Calculated properties

With LDA on r²SCAN+rVV10 geometries, we obtain for a free-standing (010) film of 6 cation layers cut from monoclinic (P21/c) HfO2 (with 3 H2O taken up on each face per 26 Å² cell) (remark: not checked against measurements; some molecules are loosely bound and turn easily; sensitive to the arrangement of H) an absolute vacuum-level difference between the two surfaces of 0.02 eV.